compound	system	functional	remark	log10 of the rate constant in s⁻¹ at 400 °C	log10 of the rate constant in s⁻¹ at 600 °C	log10 of the rate constant in s⁻¹ at 800 °C	log10 of the rate constant in s⁻¹ at 1000 °C
hydrogen-covered silicon (110) surface	reaction H* + H* → H2(g) (recombinative desorption) at two bonded surface atoms (Si-H and Ge-H), 1.25 nm² cell	transition-state theory on HSE06-D3(BJ)//r2SCAN+rVV10 with a CCSD(T) cluster correction	r2SCAN+rVV10 missed its lab check on barriers; a higher saddle may lie on the way; other bonds change too; the surface rearranged as it relaxed	-5.9	-1.4	1.5	3.4
otherwise H-covered Si(001)-2×1, strained by −3.0% in its plane	reaction Cl* + H* → HCl(g) (recombinative desorption) at the two atoms of one dimer (Si-Cl and Si-H), 2.22 nm² cell	transition-state theory on rev-vdW-DF2//r2SCAN+rVV10	r2SCAN+rVV10 missed its lab check on barriers; the products lie above the transition state; the saddle may be that of another motion	-4.2	0.2	2.9	4.8